Computed values

| compound | symmetry | system | method | remark | result |
|---|---|---|---|---|---|
| CuInCrS4 | Imma, orthorhombic | point defect Ag_Cu, 1 of 4 replaced | r2SCAN+rVV10 | - | substitution energy 0.56 eV |
| HfCu2Si2 | I4/mmm, tetragonal | (100) slab, film thickness 7.4 Å | rev-vdW-DF2 | doubtful: it includes the strain energy of another functional's geometry | surface energy 1.95 J/m2 |